MgSe0.125Te0.875/Hg0.625Cd0.375Te on CdTe(001) was studied in HSE06 + spin-orbit coupling, where its Ec(Hg0.625Cd0.375Te) - Ec(MgSe0.125Te0.875) equals -1.628 eV, its Ev(MgSe0.125Te0.875) - Ev(Hg0.625Cd0.375Te) equals -0.929 eV, its calculated bandgap of MgSe0.125Te0.875 equals 2.767 eV and its calculated bandgap of Hg0.625Cd0.375Te equals 0.210 eV.